First-principles data

Task: estimate the r2SCAN result for Er2Zr3Sn4(100) in P2_1/c, No. 14.
Answer: adsorption energy of F by r2SCAN -2.93 eV